Formula & System & Method & Remark & Electron barrier shift ΔΦ$_{e}$ at the upper interface (nonstoichiometric minus stoichiometric) [eV] \\
\hline
short-circuited Mo(110)/Hf$_{0.5}$Zr$_{0.5}$O$_{2}$(001)/Mo(110) capacitor with a polar Pca2_1 film & 8 cation planes thick, ordered alloy, bcc Mo strained to fit the film, abrupt single-domain model, polarization counted from cubic fluorite, with W in place of all the outermost cations and 1 O added for each outermost cation at its top interface, polarized toward the top interface & PBEsol on r2SCAN+rVV10 geometries & not checked against measurements & 0.05 \\
shorted FeCAP made of (001)-oriented Pca21 Hf$_{0.5}$Zr$_{0.5}$O$_{2}$ and (100)-oriented, oxygen-terminated RuO$_{2}$ electrodes & 8 cation planes thick, ordered alloy, rutile RuO2 strained to fit the film, abrupt single-domain model, polarization counted from cubic fluorite, with 1/2 O removed and 1/2 F added for each outermost cation at its top interface, polarized toward the top interface & r2SCAN+rVV10 & not checked against measurements; an electrode reconstructed; sensitive to spin in the reference capacitor; the reference film became distorted at an interface & 0.06 \\